Computed values

isolated Zn adatom at the A-type step (square microfacet) of Ir(111); RPBE (remark: the same calculation in r2SCAN+rVV10 missed its lab check on metal adatoms); adsorption energy at the base of the step, with respect to an isolated atom (negative means binding): -2.123 eV